Simulation summary

rev-vdW-DF2 predicts that neutral sulfur on the tellurium site (site 2 of 3) in monoclinic ordered Bi2S1.5Te1.5 [Cm, monoclinic] (30 atoms per supercell, pure elements as reference) has a formation energy of -0.29 eV.
r2SCAN+SOC predicts that a monoclinic Pd2AuCu2(001) slab [C2/m, monoclinic] (8.6 Å slab) (remark: doubtful: it includes the strain energy of another functional's geometry) has a surface energy of 1.72 J/m2.
r2SCAN gives a neutral vacant magnesium site (6-fold site) in orthorhombic Mg3ZnSn2O8 [Imm2, orthorhombic] (28 atoms per supercell, pure elements as reference) a formation energy of 8.98 eV.
PBEsol predicts that TaRu3 [Pm-3m] has a density of states within about 0.4 eV of the Fermi level of 1.099 states/eV per atom.
PBEsol gives a tetragonal PtCu3(100) slab [I4/mmm, tetragonal] (7.4 Å slab) a work function of 4.97 eV.
vdW-DF2 predicts that neutral silver on the copper site (next to 6 Ag and 6 Cu) in tetragonal Ag2Cu3 [P4_2/m, tetragonal] (supercell of 30 atoms) has a density of states within about 0.4 eV of the Fermi level of 0.267 states/eV per atom.
HISS predicts that a neutral vacant sulfur site (2-fold site) in rhombohedral MnBi2GeS6 [R3, rhombohedral] (supercell of 30 atoms) (remark: not the ground state; doubtful: the cells may differ in a second way, such as a distortion that only some of them made, so their differences needn't come from the stated change) has a theoretical widest gap near the Fermi level of 0.393 eV, a theoretical gap between filled and empty levels of 0.393 eV, a net spin moment of the cell of 13 μB and a largest spin moment on one atom of 4.487 μB.
HSE06 predicts that a neutral nitrogen interstitial defect in monoclinic Ti2ZnO [P2_1/m, monoclinic] (32 atoms per supercell, pure elements as reference) (remark: doubtful: it includes the strain energy of another functional's geometry) has a formation energy of -1.78 eV.
r2SCAN predicts that an orthorhombic Au5Ag6Zn(001) slab [Immm, orthorhombic] (18.1 Å slab) (remark: doubtful) has a density of states within about 0.2 eV of the Fermi level of 0.285 states/eV per atom.
N12 gives an orthorhombic La3Ni2Si3(001) slab [Cmcm, orthorhombic] (7.6 Å slab) a work function of 3.40 eV.
PBEsol+DMFT predicts that tetragonal Sc5RuPd4 [P4/mmm, tetragonal] has a largest lasting moment of a d shell in the paramagnet of 0.018 μB and a largest instantaneous moment of a d shell of 1.427 μB.
r2SCAN predicts that a hexagonal MgTi4InN2(11-20) slab [P-6m2, hexagonal] (4.6 Å slab) has a density of states within about 0.2 eV of the Fermi level of 0.686 states/eV per atom.